{"formula": "tetragonal SnGe₄Si(100)", "sg": "I-4m2, No. 119", "case": "8.2 Å layer with hydrogen surface passivation", "xc": "LAK", "EA [eV]": 3.22}
{"formula": "tetragonal Ga₅PAs₄(100)", "sg": "I-4m2, No. 119", "case": "6.0 Å thick film", "xc": "HSE06", "EA [eV]": 4.64}
{"formula": "W2Se3Te", "sg": "P2/m", "case": "sheet, 1 layer", "xc": "rVV10", "remark": "doubtful", "EA [eV]": 3.93}
{"formula": "rhombohedral HfSn₂SiO₆", "sg": "R3, No. 146", "case": "2D sheet, 1 monolayer", "xc": "LDA", "EA [eV]": 2.11}
{"formula": "Mo₂W₃S₁₀", "case": "2D sheet", "xc": "PBEsol", "EA [eV]": 3.99}
{"formula": "orthorhombic Ti₂PbO₅(100)", "sg": "Pmmn, No. 59", "case": "7.4 Å thick film", "xc": "PBEsol", "EA [eV]": 3.08}
{"formula": "hexagonal SnSSe", "sg": "P6₃mc, No. 186", "case": "2D sheet, 1 monolayer", "xc": "r2SCAN+D3(BJ)", "remark": "doubtful", "EA [eV]": 5.33}
{"formula": "tetragonal In₂PBi(110)", "sg": "I-42d, No. 122", "case": "8.9 Å thick film", "xc": "WC", "EA [eV]": 3.94}
{"formula": "orthorhombic CdBa₂P₂(110)", "sg": "Cmc2₁, No. 36", "case": "12.9 Å thick film", "xc": "LDA", "EA [eV]": 2.13}
{"formula": "rhombohedral Zn₃Mg₂SSe₄(11-20)", "sg": "R3m, No. 160", "case": "8.0 Å thick film", "xc": "HSE06", "EA [eV]": 3.30}
{"formula": "CdInPSe", "case": "(11-20) film, about 8 Å thick (on the ordered crystal's own axes), with Sb for the outermost P", "xc": "TASK", "EA [eV]": 2.94}
{"formula": "rhombohedral B₂PSb(11-20)", "sg": "R3m, No. 160", "case": "6.9 Å thick film", "xc": "HLE16", "EA [eV]": 5.38}
{"formula": "Al2BPAs2", "sg": "P3m1", "case": "(11-20) surface, 5.6 Å film", "xc": "HSE06", "EA [eV]": 4.31}
{"formula": "rhombohedral Cd₅S₄Se(11-20)", "sg": "R-3m, No. 166", "case": "7.7 Å thick film", "xc": "HSE06", "EA [eV]": 4.57}
{"formula": "O3-NiO₂", "case": "2D sheet, 1 monolayer", "xc": "HSE06+D3", "EA [eV]": 6.70}
{"formula": "monoclinic AuScBaSe₃(010)", "sg": "P2₁/m, No. 11", "case": "6.1 Å thick film", "xc": "HSE06", "EA [eV]": 3.11}